Computed values

Crystal, System, Functional, Remark, "Core-level C 1s binding-energy shift (relative to C bonded to 3 H and N in gaseous Hf(NMe2)4, a mean over 8 such atoms) [eV]", "Initial-state part of the C 1s shift (relative to C bonded to 3 H and N in gaseous Hf(NMe2)4, a mean over 8 such atoms) [eV]", "Final-state (screening) part of the C 1s shift (relative to C bonded to 3 H and N in gaseous Hf(NMe2)4, a mean over 8 such atoms) [eV]"
clean β-Si3N4(10-10) slab, "C atom (in C6H17HfN3; bonded to 3 H and N; 3.3 Å above the adsorbate-free surface's top heavy atom; one of 2 alike) of reacted Hf(NMe2)4 (split into C6H17HfN3 (on N and Si), H (on N) and C2H6N (on Si)), coverage 0.76 per nm²", r2SCAN ΔSCF on r2SCAN+rVV10 geometries, not checked against measurements; other products may be lower, 0.65, 1.62, -0.97